Calculations on tricarbonyl(trimethylenemethane)ruthenium adsorbed on a full inhibitor layer of bis(dimethylamino)dimethylsilane (bound by SiMe2(NMe2)2 → SiC6H17N2* + ½ H2; 1.9 per nm²), less one molecule per cell, on bare Ru(0001) (1.57 nm² cell) with transition-state theory on rev-vdW-DF2//r2SCAN+rVV10 (remark: not checked against measurements; with estimated vibrations) yield a Arrhenius activation energy of molecular desorption (250 °C) of 2.77 eV, a log10 of the rate constant of molecular desorption in s⁻¹ (150 °C) of -14.8, a log10 of the rate constant of molecular desorption in s⁻¹ (250 °C) of -8.5 and a log10 of the rate constant of molecular desorption in s⁻¹ (350 °C) of -4.2. Calculations on the reaction NH3* + I* → NH2* + HI* on Si-terminated ZrSi2(021) (axes c < a < b) with optB88-vdW//rev-vdW-DF2 (remark: the same calculation in rev-vdW-DF2 missed its lab check) yield an activation barrier from the separately adsorbed reactants of 1.41 eV. Calculations on the aqueous conversion of [Ag(C2H7NO)(H2O)]⁺ (distorted T-shaped, singlet, ligand bound by 1 alcohol OH and 1 amine N, protonated at coordinated alcohol O) to [Ag(C2H7NO)(H2O)]⁺ (linear, singlet, ligand bound by 1 amine N, protonated at alcohol O) (ligand, in any protonation state: ethanolamine) with r2SCAN-D4/SMD//B3LYP-D4 with no outer waters (remark: not checked against measurements) yield a standard Gibbs energy change at 25 °C of 2.5 kJ/mol. Calculations on cubic SiC (3C, F-43m) doped with 7.6×10²⁰ cm⁻³ Bi (1.56% of the Si sites) (periodic neutral impurities, r2SCAN lattice of the undoped host, spin-orbit coupling neglected) with LAK on r2SCAN geometries (remark: the same calculation in HSE06 missed its lab check) yield a computed change in the band gap (undoped host with as many electrons in jellium) of -0.025 eV, an optical effective mass (undoped host with as many electrons in jellium) of 0.350 m_e and a unscreened plasma energy (undoped host with as many electrons in jellium) of 1.72 eV. With DD-r2SCAN, we obtain for Mg on Si's site next to a vacancy of C in 4H-SiC (space group P63mc) (on the hexagonal site of C and the quasi-cubic site of Si, net spin 1 μB at charge -1 and 0 μB at charge -2, in a metastable form at charge -1) (remark: such barriers missed their lab check, and real ones can be far lower) a classical capture barrier from the configuration-coordinate curves (electron capture at charge -1) of 0.00 eV and a Marcus capture barrier (electron capture at charge -1) of 0.00 eV. With HISS, we obtain for interstitial H in amorphous InGaZnO4 of low density (4.75 g/cm³) (168-atom sample no. 6) (remark: a learned potential made the glass; not checked against measurements) a transition level below conduction band (+1/-1, between each charge's most stable site, counting only the hydride at -1) of -0.28 eV and a transition level below conduction band (+1/-1, between each charge's most stable site) of 0.00 eV. Calculations on gaseous Ir(NH3) (name: ammineiridium) with ωB97X-D3(BJ) yield a Hirshfeld charge on the Ir atom of -0.31 e, a Hirshfeld charge on the ammine ligand of 0.31 e, a Hirshfeld spin population on the Ir atom of 1.00 and a Hirshfeld spin population on the ammine ligand of 0.00. Calculations on an amorphous mixed oxide of indium, gallium and zinc in the atomic proportions 1:4:1 (undefected host, quenched structure no. 1) with HSE06 ΔSCF on r2SCAN geometries (remark: such values missed their lab check; a learned potential made the glass) yield a change in the mean binding-energy difference O 1s less In 3d (relative to crystalline In2O3) of 0.22 eV, a change in the mean binding-energy difference O 1s less Ga 2p (relative to crystalline β-Ga2O3) of -0.12 eV and a change in the mean binding-energy difference O 1s less Zn 2p (relative to crystalline ZnO) of -0.31 eV. With RPBE//rev-vdW-DF2, we obtain for CH₂CHC(ads) → CHCHC(ads) + H(ads) on Si-terminated TaSi₂(10-12) (remark: the surface itself rearranges) an activation barrier from the adsorbed reactant of 0.67 eV. With rev-vdW-DF2, we obtain for the band of the antisymmetric N-H stretch of NH2 bonded to two Mo (one mode per cell) at the reacting site after the step NH3 → NH2* + H* (NH3 dissociates at a bond to H) on uncovered (110) face of molybdenum (1.1 nm² supercell) (remark: the product may have lower forms) a mean length of the stretching bonds of 1.026 Å. Calculations on a surface Al atom (bonded to 6 Ru and 3 Al, and to F of the adsorbate; 0.1 Å above the adsorbate-free surface's top heavy atom) beside intact adsorbed TaF5 on clean RuAl(110) surface (adsorption density 1.00 nm⁻²) with RPBE ΔSCF on r2SCAN+rVV10 geometries (remark: its lab check passed, but had no case like this; its calibration, in a metal, may not carry over) yield a core-level Al 2p3/2 binding energy (from the Fermi level, calibrated to one measured line) of 72.44 eV. Calculations on aqueous hydrolysis of the silicon–nitrogen bond by H2O in silicon nitride modeled as the Si(NHSiH₃)₃-NH₂ cluster (associative pathway in pure water, 3 extra explicit H2O) with ωB97M-V/SMD//B3LYP-D4 (remark: this method missed its lab check; ωB97M-V's Si-N barriers are far below those from measured etch rates) yield a Gibbs energy barrier at 25 °C (largest rise from the reactants or any minimum reached first) of 89.0 kJ/mol and a log10 of the Eyring rate per bond in s⁻¹ (25 °C, in pure water) of -2.8. Calculations on SiCl₄ on AlN(0001) where there are three F to every four outermost Al atoms (coverage 1.00 per nm², reacted: split into SiCl3 (on F) and Cl (on Al), 1 Si-Cl bond opened) with ωB97M-V//r2SCAN+rVV10 (remark: not checked against measurements; the slab has an unscreened polarization field; other products may be lower) yield a reactive adsorption energy from the gas (negative if exothermic) of -1.70 eV. Calculations on the oxidative addition MoBr₄(g) + SiH₄(g) → MoH(SiH₃)Br₄(g) with r2SCAN-D4//ωB97X-D3(BJ) (remark: the same calculation in ωB97M-V missed its lab check on transition metals' reaction enthalpies; a species has a lower, rearranged form) yield a reaction enthalpy at 298 K of 112.9 kJ/mol. Calculations on rutile TiO₂ with 1 Ti replaced by Gd and 1 by Ta in a supercell of 8 formula units (lowest-energy arrangement identified, unstressed, P1, a ≤ b in the ideal rutile setting, single-domain constant-strain response at 0 K) with r2SCAN+rVV10 with PBEsol's Born charges and ε∞ (remark: this method missed its lab check; the cell is polar, so this may be a frozen ferroelectric's response; undoped rutile TiO2 comes out much too soft) yield a lowest principal static permittivity of 85.6, a middle principal static permittivity of 95.2 and a highest principal static permittivity of 122. Calculations on the reaction O-H* + MoO2Cl2 → O-MoO2Cl* + HCl at a full inhibitor layer of pinacolborane (bound by HBpin + H* → BC6H12O2* + H2; 2.8 per nm²), less one molecule per cell, on amorphous SiO₂ with 4.1×10¹⁴ OH/cm² (1.45 nm² surface unit cell) with r2SCAN+rVV10 (remark: one patch of a glass that a learned potential made; the slab has a lower form) yield a reacting H-Cl distance at the transition state of 1.45 Å, a reacting Mo-O distance at the transition state of 2.01 Å, a reacting O-H distance at the transition state of 1.32 Å and a reacting Mo-Cl distance at the transition state of 2.86 Å. With RPBE//rev-vdW-DF2, we obtain for the reaction Ta(NH3)I5* → Ta(NH3)I4* + I* on N-terminated ε-TaN(10-11) (remark: this method puts whole depositions too far uphill) a reaction energy (each species adsorbed separately) of -2.99 eV. With r²SCAN, we obtain for the Te_Si-Nᵢ associate in Si (charge +1, Cs symmetry, atom: the defect's N, with 3 Si as neighbours) an on-site force constant (stiffest axis, with all other atoms held) of 46.1 eV/Å², an on-site force constant (middle axis, with all other atoms held) of 17.2 eV/Å² and an on-site force constant (softest axis, with all other atoms held) of 3.18 eV/Å². With LAK on r2SCAN geometries, we obtain for a Ga atom (bonded to 4 O at 1.81 to 1.87 Å) in amorphous mixed oxide of indium, gallium and zinc in the atomic proportions 10:1:1 (undefected host, quenched structure no. 4) (remark: such values missed their lab check; a learned potential made the glass) a quadrupole coupling C_Q of ⁷¹Ga of 8.2 MHz. Calculations on the etch reaction Ir(s) + 2 HCOOH(g) → Ir(HCOO)2(g) + H2(g) of elemental Ir in bulk form (space group Fm-3m) with RPBE//r2SCAN+rVV10 (remark: only r2SCAN+rVV10 has a lab check's verdict) yield an overall reaction energy per atom removed of 3.74 eV. With binary-encounter-Bethe (BEB) theory on Hartree-Fock orbitals with an ωB97M-V threshold, we obtain for gaseous BCl2(NHMe) (name: dichloro(methylamino)borane) (remark: not checked against measurements) an electron-impact ionization rate coefficient (Maxwellian electrons, kT = 2 eV) of 2e-16 m³/s, an electron-impact ionization rate coefficient (Maxwellian electrons, kT = 3 eV) of 1.9e-15 m³/s, an electron-impact ionization rate coefficient (Maxwellian electrons, kT = 5 eV) of 1.4e-14 m³/s and an electron-impact ionization rate coefficient (Maxwellian electrons, kT = 10 eV) of 8.1e-14 m³/s. With r²SCAN, we obtain for the point defect Cr_Ti in tausonite (TiSrO₃) a local moment on the Cr atom (charge -1, in its PAW sphere) of 2.51 μB. Calculations on the gas-phase reaction Ge(OH)3 → Ge(OH)2 + OH with CCSD(T)//PBE0-D3(BJ) (remark: not checked against measurements) yield a bond dissociation enthalpy at 298 K of 193.2 kJ/mol. Calculations on the reaction SiH4(g) → SiH3* + H* (dissociative adsorption) at the two atoms of one dimer (bare Si and bare Si) on clean Si(001)-(2×1) with one subsurface As atom just below the reaction site (surface cell area 2.36 nm²) with r2SCAN+rVV10 yield a zero-point correction to the activation barrier (from the adsorbed state) of -0.02 eV, a zero-point correction to the transition-state energy (relative to the separated reactants) of 0.02 eV, a zero-point correction to the adsorption energy before reaction of 0.04 eV and a zero-point correction to the reaction energy (from the separated reactants to the product) of 0.06 eV. With optB88-vdW//r2SCAN+rVV10, we obtain for HfCl4 adsorbed on a full inhibitor layer of (dimethylamino)trimethylsilane (bound by SiMe3(NMe2) + H* → SiC3H9* + C2H7N; 2.7 per nm²) on amorphous Al₂O₃ with 7.2×10¹⁴ OH/cm² (1.11 nm² surface unit cell) (remark: not checked against measurements; one patch of a glass that a learned potential made; the slab has a lower form) a molecular adsorption energy (negative if bound) of -0.80 eV. With PBE0-D3(BJ), we obtain for the gas-phase reaction Ni(CO)3(SMe2) → Ni(CO)3 + Me2S (remark: this method missed its lab check) a bond dissociation enthalpy at 298 K of 81.9 kJ/mol and a reaction entropy at 298 K and 1 bar of 155 J/(mol K). Calculations on free-standing 2H-MoTe₂ monolayer with an Mo interstitial inside the layer with r2SCAN+rVV10 (remark: such values missed their lab check) yield a transition level above valence band (+2/+1) of -0.37 eV, a transition level below conduction band (+2/+1) of 1.54 eV, a transition level relative to the vacuum level (+2/+1) of -5.44 eV, a transition level above valence band (+1/0) of 0.26 eV, a transition level below conduction band (+1/0) of 0.92 eV and a transition level relative to the vacuum level (+1/0) of -4.82 eV. With ωB97M-V/SMD//B3LYP-D4, we obtain for the attack by water, facilitated by aqueous H₂PO₄⁻, that cleaves the Si–N linkage of a SiF₃-NHSiH₃ cluster representing silicon nitride (1 M etchant, 3 more waters treated explicitly, associative channel) (remark: this method missed its lab check; ωB97M-V's Si-N barriers are far below those from measured etch rates) a gas-phase electronic part of the Gibbs energy barrier at 25 °C of -3.0 kJ/mol, a continuum solvation part of the Gibbs energy barrier at 25 °C of 61.5 kJ/mol, a zero-point part of the Gibbs energy barrier at 25 °C of -5.7 kJ/mol, a thermal enthalpy part of the Gibbs energy barrier at 25 °C of 1.2 kJ/mol and an entropic (-TΔS) part of the Gibbs energy barrier at 25 °C of -5.3 kJ/mol. With CCSD(T)//ωB97X-D3(BJ), we obtain for the gas-phase dissociation HfOI2 → HfI2 + O (remark: not checked against measurements) a bond dissociation energy at 0 K of 7.49 eV. With r2SCAN+rVV10, we obtain for ZrCl₄ on clean monoclinic HfO₂(001) (associative (non-dissociative) adsorption at 0.95 nm⁻²) (remark: partly dissociated, with a bond stretched by over 18%; the surface is metastable, as it has a lower form; a bond of the surface opens) a net Bader charge on the adsorbate of -0.15 e and a vacuum level shift on adsorption of 0.77 eV. Calculations on PtIn (space group C2/m) (r2SCAN structure, axes b < c < a) with LAK yield a mean Fermi velocity of 8.08 ×10⁵ m/s. With rev-vdW-DF2 on r2SCAN+rVV10 geometries, we obtain for the reaction Si-O + HF → Si-F + H-O of one molecule with one Si-O bond in amorphous SiO_x network with stoichiometry x = 1.5 (represented by Si₄₄O₆₆) (for a representative 1.63 Å Si–O bond, attacked Si coordinated by 3 O and 1 Si, leaving O by 2 Si, Si–O–Si angle 146°) (remark: barely checked against measurements; the glass is a bond-switching model; probably about 0.2 eV too low, to judge by coupled cluster on molecules) a transition-state energy (relative to the free gas and the empty glass) of 1.10 eV and an activation barrier (from the molecule's lowest state beside the bond) of 1.45 eV.